Computed values

orthorhombic SrPbO3 in Pnma by r2SCAN → shear modulus 57 GPa, Young modulus 148 GPa
YFe2Co5B2 in Cmmm by r2SCAN → shear modulus 114 GPa, Young modulus 285 GPa
Zr2Te3 in R-3 by r2SCAN+rVV10 → shear modulus 38 GPa, Young modulus 93 GPa
KSr2Nb3Os8Sn5 in P4/mmm by r2SCAN → shear modulus 31 GPa, Young modulus 77 GPa